Computed values

When Ti at the Σ5 (310)[001] symmetric tilt grain boundary in bcc W (substituting on the most compressed W site, one solute atom per 0.79 nm²) is calculated with DFT-r2SCAN (remark: this method missed its lab check), the segregation energy from a substitutional site in bulk W (negative if bound) is 0.15 eV.